| Crystal | Space group | System | Functional | Remark | Result |
|---|---|---|---|---|---|
| wurtzite AlN alloyed with Zn and W at 6.25% and 2.08% of the cation sites, respectively | - | zero external stress, single Al44Zn3WN48 SQS cell, concerted ferroelectric switching via layered hexagonal geometry | r²SCAN+rVV10 | - | VTS per cation 19.87 Å3; (c/a)_TS 1.297; calculated E_gap (at the transition state) 1.30 eV |
| rock salt GaN with Mg on 12.5% of the cation sites and Si on 12.5% of the cation sites | - | stress-free, one quasi-random Ga36Mg6Si6N48 cell | HSE06 on r²SCAN+rVV10 geometries | not checked against measurements | E_VBM − E_VBM(wurtzite), aligned at the anions -0.19 eV; lowest unoccupied level relative to that of the wurtzite phase, aligned at the anions -0.70 eV |
| the gas-phase ion-pair formation e⁻ + In(EtCp)Me → InMe⁺ + EtCp⁻ + e⁻ | - | - | B2GP-PLYP-D3(BJ)//ωB97X-D3(BJ) | not checked against measurements | thermochemical threshold at 0 K 6.81 eV |
| 3C-SiC | F-43m | Sr-for-C substitution, net charge +4 e | GGA-PBEsol | from a small supercell, whose images affect the defect strongly | Sr-Si bond length (4 nearest Si atoms) 2.68 Å |